First-principles data

LDA gives PtRhMo$_{2}$ (Cmmm) (+2.25% shear strain between [100] and [010]) a density of states within about 0.2 eV of the Fermi level of 0.733 states/eV per atom, a mean Fermi velocity of 4.683 10⁵ m/s, an energy relative to the unstrained cell of 4.892 meV/atom and a shear stress of 4.846 GPa.

r²SCAN predicts that MgSr$_{2}$BaTe$_{4}$ (Imma) has a formation energy of -1.70 eV per atom.